First-principles data

clean In0.5Ga0.5As(110) surface, Mo atom (bonded to 2 O and 2 Cl, and to As of the surface) of intact adsorbed MoO2Cl2, areal coverage of 0.69 per square nanometer by r²SCAN+rVV10 (remark: the alloy is an ordered stand-in) => shortest bond length Mo-O 1.67 Å, longest bond length Mo-O 1.74 Å, shortest bond length Mo-Cl 2.29 Å, longest bond length Mo-Cl 2.48 Å, bond length Mo-As (to the surface) 2.72 Å, height above the adsorbate-free surface's top heavy atom 1.6 Å